Computed values

With LDA, we obtain for W$_3$Hg (space group Pm$\bar{3}$n, no. 223) (fixed Ta$_3$Hg cell) a calculated E$_{gap}$ of 0.00 eV.
With HSE12s, we obtain for AuGaO$_2$ (space group P6$_3$/mmc, no. 194) a cell volume per atom of 11.9 Å3/atom.
Calculations on Ti2IrB2 (space group P4/mbm) with HSE06 (remark: doubtful: it includes the strain energy of another functional's geometry) yield an enthalpy of formation of -1.09 eV per atom.
Calculations on Mn$_2$CrSn (space group F$\bar{4}$3m, no. 216) with r2SCAN yield a lowest q = 0 optical phonon frequency ν$_{opt}$ (minus sign if imaginary) of 148.2 cm-1.
With SevenNet-0+D3(BJ) (machine-learned potential), we obtain for Cs<sub>4</sub>H<sub>4</sub>SSe<sub>2</sub>Te (space group Cm) a K$_0$ of 9 GPa.
With PBEsol, we obtain for Ta$_2$Zr$_3$VN$_6$ (space group P$\bar{6}$m2, no. 187) (remark: without LO-TO splitting) a maximum zone-center phonon frequency (no LO-TO splitting) of 665 cm-1.
Calculations on MoP (space group P$\bar{6}$m2, no. 187) (+3% biaxial strain in (11$\bar{2}$0), no Poisson relaxation) with HSE03 yield a density of states within about 0.2 eV of the Fermi energy of 0.335 states/eV per atom, an average electron speed at the Fermi level of 7.008 10⁵ m/s, an E(ε) − E(0) of 47.05 meV atom⁻¹ and an average in-plane normal stress (+ tensile, − compressive) of 16.61 GPa.
Calculations on NaLi2Se9 (space group Imm2) with HSE06 yield a calculated E$_{gap}$ of 0.00 eV.